First-principles data

crystal & space group & system & measured & functional & remark & result \\
\hline
CaFeCl$_{5}$ & C2/c, monoclinic & - & - & MACE-MPA-0 (machine-learned potential) & not the ground state; without LO-TO splitting & highest-frequency Γ mode without LO–TO splitting 277 cm^-1 \\
Ni$_{3}$Sn$_{4}$ & C2/m, monoclinic & -3.6% strain along the [100] axis, no transverse cell relaxation & unstrained Ni3Sn4 (C2/m): band gap 0 eV (metallic, no gap) & GGA-PBEsol & - & calculated band-gap energy 0.00 eV \\
TiVPd$_{10}$ & C2/m, monoclinic & - & - & r²SCAN & - & mean distance d$_{avg}$ of the 12 nearest atoms from the Ti site 2.736 Å \\
AlGa4NP4 & R3m & - & - & GGA-PBEsol & - & volume per atom 18.1 Å^3/atom \\
Ag$_{2}$HgGeSe$_{4}$ & Pmn2$_{1}$, orthorhombic & - & - & mBEEF & doubtful: so small a gap may close between the k-points & median optical transition energy 3.717 eV \\
Zn$_{2}$SiO$_{4}$-V & - & (001) plane strained biaxially by -3% & unstrained Zn2SiO4 (willemite, R-3): band gap 5.4 eV & DFT-LDA & - & calculated band-gap energy 2.65 eV \\
MnBPb & P2$_{1}$/m, monoclinic & - & - & HSE & doubtful: the cells may be in different spin or electronic states, so their differences needn't come from the stated change & heat of formation 0.24 eV/atom \\
CaGe4O9 & C2 & -0.5% biaxial strain in the (010) plane & - & r2SCAN-L & - & calculated E$_{g}$^dir 3.534 eV \\
Pb$_{2}$Hg$_{2}$SeTe$_{3}$ & Cm, monoclinic & - & - & MACE-MPA-0 (machine-learned potential) & - & volume per atom 35.6 Å^3/atom \\
TlMgSbBr6 & P312 & at 1 GPa & - & v2-sregTM & - & electron effective mass m* 1.07 mₑ \\
In$_{2}$AlN$_{2}$As & P3m1, trigonal & - & - & GGA-PBEsol & - & heat of formation -0.17 eV/atom \\
InGa6As7 & R3m & -2.4% biaxial strain in the (0001) plane & - & r²SCAN & - & volume per atom 22.7 Å^3/atom \\
Fe2WCSn & P4/mmm & on the lattice of Fe2CrCSn & - & PET-OMat-S (machine-learned potential) & - & G$_{H}$ 122.6 GPa; Hill-averaged Young's modulus 320.6 GPa; c$_{11}$ 395.0 GPa; c$_{12}$ 151.9 GPa; c$_{13}$ 184.5 GPa; c$_{33}$ 798.5 GPa \\
KGa6 & Pm-3m & - & - & PET-OMAD-S (machine-learned potential) & without LO-TO splitting & highest-frequency Γ mode without LO–TO splitting 354 cm^-1 \\
Nb$_{3}$WFe$_{2}$ & P4/mmm, tetragonal & antiferromagnetic order between adjacent (100) planes & - & vdW-DF-cx & doubtful: it includes the strain energy of another functional's geometry & total energy with respect to the ferromagnetically initialised solution 9.59 meV per Fe atom \\
InN & P-6m2 & - & - & WC & - & electronic DOS in a window of about ±0.2 eV centered on the Fermi energy 0.200 states/eV per atom; average band velocity magnitude at E$_{F}$ 3.812 10⁵ m/s \\